First-principles data

[PBE] Sc2PBr3 in P4/mmm: lattice constant a = 5.375 Å, lattice constant c = 5.316 Å, density = 3.899 g/cm³, mean distance to the nearest neighbour = 2.668 Å, mean distance from Br to its 2 nearest neighbours = 2.668 Å
[PBE] AlGaO3 in R-3, (11-20)-oriented surface, 7.4 Å film: electron affinity = 4.8 eV